With GGA-PBEsol, we obtain for trigonal ordered Cd0.5Mg0.25Zn0.25S0.5Se0.5 in P3m1 (3/3 superlattice) an E_form of -0.79 eV/atom.
With GGA-PBEsol, we obtain for NiPtPd2Si4 in P-1 (2 + 2 superlattice) an E_form of -0.61 eV/atom.